SrCaMg4In2Sn2 (Amm2) by r²SCAN (remark: without LO-TO splitting) → ω_max(Γ) 257 1/cm
trigonal Al2BP3 (P3m1), at 3 GPa by PBE0 → theoretical min. direct gap 2.893 eV